First-principles data

optB88-vdW//rev-vdW-DF2 run on IrH(CO)4 adsorbed on Ir(111) precovered with 5.8 NH per nm², 1.03 nm² cell (remark: the same calculation in rev-vdW-DF2 missed its lab check on clean surfaces; the layer rearranges into a higher form than its reference, and a lower one may exist; an adsorbed state may be short-lived) finished: Ead (negative = bound) = -2.65 eV
optB88-vdW//rev-vdW-DF2 run on BH3 adsorbed on Rh(111) precovered with 1.3 hfac per nm², 1.57 nm² cell, hfac: hexafluoroacetylacetonate (remark: the same calculation in rev-vdW-DF2 missed its lab check on clean surfaces) finished: Ead (negative = bound) = -2.50 eV